DFT results

* 4H-SiC in P63mc, Ga on Si's site, 4H polytype, charge 0, spin 1/2, on the hexagonal site of Si, about C1 symmetry, nucleus: C with 3 Si at 1.85 to 1.87 Å and 1 Ga at 2.01 Å, 3.26 Å from the atom with the most spin: r2SCAN on HSE06 geometries (remark: in a test radical the isotropic part was over 25% off the all-electron value) isotropic ¹³C hyperfine coupling a 13.5 MHz, axial ¹³C hyperfine coupling b (A∥ = a + 2b) 10.1 MHz